Calculated properties

We ran GFN1-xTB (tight binding) on tetragonal Pb4HgTe5 (I4/mmm, No. 139) (+2% biaxial strain in (001), no Poisson relaxation) and found that its strain energy per atom is 18.96 meV atom⁻¹ and its average of the two in-plane principal stresses (tension taken as positive) is 4.921 GPa.
When hexagonal ordered Mg0.5Zn0.5Se (P-6m2, No. 187) (+3% strain along [0001], no Poisson relaxation) is calculated with DFT-LDA, the strain energy per atom is 5.775 meV atom⁻¹ and the longitudinal stress in uniaxial tension (+) or compression (−) is 2.553 GPa.
When a 2D sheet of TiCl3 (ε = +4% along the shortest lattice translation, zero transverse strain) is calculated with PET-OMat-S (machine-learned potential), the strain energy per atom is 3.682 meV atom⁻¹ and the 2D uniaxial stress σ (positive in tension) is 0.790 N/m.
When tetragonal Hg2MgSTe2 (I-4m2, No. 119) (-1% (110) biaxial strain) is calculated with DFT (PBEsol), the strain energy per atom is 0.744 meV atom⁻¹ and the average of the two in-plane principal stresses (tension taken as positive) is -0.380 GPa.
When orthorhombic tridymite (SiO2) (C2221, No. 20) (+0.8% (010) biaxial strain) is calculated with rigid-ion Morse (force field), the strain energy per atom is 0.243 meV atom⁻¹ and the average of the two in-plane principal stresses (tension taken as positive) is 0.315 GPa.
When monoclinic C2H8FN4O4P (Cc, No. 9) (uniaxial strain ∥ [001]: -0.8%) is calculated with rVV10, the strain energy per atom is 0.019 meV atom⁻¹ and the longitudinal stress in uniaxial tension (+) or compression (−) is -0.176 GPa.
We ran HSEsol on tetragonal Ti3MoRu3Co (P4mm, No. 99) (+1% (100) biaxial strain) (remark: doubtful) and found that its strain energy per atom is 4.293 meV atom⁻¹ and its average of the two in-plane principal stresses (tension taken as positive) is 4.765 GPa.
We ran r²SCAN+rVV10 on rhombohedral PoSe2 (R-3m, No. 166) (uniaxial strain ∥ [1-100]: +3%) and found that its strain energy per atom is 5.136 meV atom⁻¹ and its longitudinal stress in uniaxial tension (+) or compression (−) is 1.894 GPa.
When tetragonal AlBN2 (P-4m2, No. 115) (-1.5% (110) biaxial strain) is calculated with DFT (PBEsol), the strain energy per atom is 5.756 meV atom⁻¹ and the average of the two in-plane principal stresses (tension taken as positive) is -7.630 GPa.
We ran PET-OMat-S (machine-learned potential) on beta-BaB2O4 (uniaxial strain ∥ [0001]: -1%) and found that its strain energy per atom is 0.172 meV atom⁻¹ and its longitudinal stress in uniaxial tension (+) or compression (−) is -0.404 GPa.
We ran DFT (r2SCAN) on hexagonal CdZnSSe (P63mc, No. 186) (+2% (10-10) biaxial strain) and found that its strain energy per atom is 5.720 meV atom⁻¹ and its average of the two in-plane principal stresses (tension taken as positive) is 1.994 GPa.
We ran PET-OMAD-S (machine-learned potential) on Zr4Te5S (C2/m) (-3% biaxial strain in the (010) plane) and found that its strain energy per atom is 17.98 meV atom⁻¹ and its average of the two in-plane principal stresses (tension taken as positive) is -4.066 GPa.
We ran DFT (r2SCAN) on Rb2Cu2STe (Amm2) (+3% uniaxial strain along [010]) and found that its strain energy per atom is 1.619 meV atom⁻¹ and its longitudinal stress in uniaxial tension (+) or compression (−) is 0.552 GPa.
We ran MACE-MPA-0 (machine-learned potential) on tetragonal CSi7 (P-4m2, No. 115) (+3% strain along [110], no Poisson relaxation) and found that its strain energy per atom is 5.535 meV atom⁻¹ and its longitudinal stress in uniaxial tension (+) or compression (−) is 3.323 GPa.
When ZrTi5S8 (Cmmm) (-3% uniaxial strain along [001]) is calculated with DFT (r2SCAN) (remark: doubtful), the strain energy per atom is 7.620 meV atom⁻¹.
When hexagonal Mn5Ge3 (P63/mcm, No. 193) (+2.4% biaxial strain in (0001), no Poisson relaxation) is calculated with CHGNet 0.3.0 (machine-learned potential), the strain energy per atom is 13.48 meV atom⁻¹ and the average of the two in-plane principal stresses (tension taken as positive) is 5.700 GPa.